Calculated properties

Li10PNCl4 (Pm) | MACE-MPA-0 (machine-learned potential) | polycrystalline shear wave velocity 3.321 km/s | elastic Debye temperature θD 432.8 K
orthorhombic SnS(010) slab (Pnma), 4.0-Å-thick slab | HSE | ionization potential (IP) 5.49 eV; vs measured: SnS (Pnma): ionisation energy = 4.71 eV (single crystal, 300 K, XPS)